Calculated properties

According to LDA, an ultrathin sheet of monoclinic CuTe2Cl (space group P2_1/c) (1 layer thick) has a conduction-band effective mass of 1.57 m_0.
At the r²SCAN level, the point defect Cd_Ag (next to 6 Ag and 6 In) in monoclinic AgIn (space group Pm) (20% Cd substitution) shows a lattice parameter a of 6.287 Å, a b-axis lattice constant of 4.542 Å, a cell length c of 8.422 Å, an average distance from the impurity site to the 12 nearest atoms of 3.154 Å and a relative variation of the volume per atom of 4.145 %.